First-principles data

r²SCAN predicts that ThRu2Si2 (space group I4/mmm) has a Drude plasma energy ħΩ_p of 4.50 eV, an rms band velocity at the Fermi level of 5.50 ×10⁵ m/s, a ρ·λ of 14.3 ×10⁻¹⁶ Ω m², a lowest plasma frequency ω$_{p}$ of 3.59 eV, a largest intraband plasma frequency of 5.92 eV and a product of bulk resistivity and mean free path (ρ$_{0λ}$) along the optimal axis of 8.97 ×10⁻¹⁶ Ω m². r²SCAN+rVV10 predicts that K$_{3}$Cu$_{3}$Nb$_{2}$S$_{8}$ (space group C2/c, No. 15) has an average Bader charge of K of 0.85 e, an average Bader charge of Cu of 0.46 e, an average Bader charge of Nb of 1.81 e and an average Bader charge of S of -0.94 e. r²SCAN predicts that Bi5Cu2O12 (space group C2/m) (remark: metallic, and in good metals electrons carry most of the heat) has a bulk-to-shear modulus ratio of 2.85, a P-wave velocity V$_{P}$ of 4.71 km/s, a shear sound velocity of 2.30 km/s, a mean sound speed of 2.59 km/s, a T$_{Debye}$ of 324 K and a minimum lattice thermal conductivity of 0.92 W/(m K). r²SCAN+rVV10 predicts that C12H12Cl4CuN2 (space group P-1) has a density of states effective mass for electrons of 6.2 m₀, an effective DOS N$_{c}$ (T = 300 K) of 3.8e+20 per cm³, a splitting between the lowest CB and the next like-spin CB of 0.00 eV, a valence-band density-of-states effective mass of 16 m₀, an effective density of states in the valence band at 300 K of 1.6e+21 per cm³ and a separation of the two highest valence bands in the VBM spin channel of 0.66 eV.